Calculated properties

Formula & Symmetry & Case & Method & Lowest optical phonon at the zone centre (negative if imaginary) [cm⁻¹] \\
\hline
AgAlTe2 & I-42d & -0.8% biaxial strain in the (110) plane & DFT (PBEsol) & 30.18 \\